Computed values

## monoclinic HfO2 (P21/c), Ti on Hf's site next to a vacancy of Hf
HSE06 results
remark: Ti_Hf–v_Hf(-4) may not be converged; Ti_Hf–v_Hf can rearrange into a lower defect
net spin magnetic moment m_s at defect charge -4: 0 μB

## theta-Al2O3 (C2/m), N on O's site next to a vacancy of O
HSE06 results
remark: a lower state of N_O–v_O(+2) may be missing
net spin magnetic moment m_s at defect charge +2: 1 μB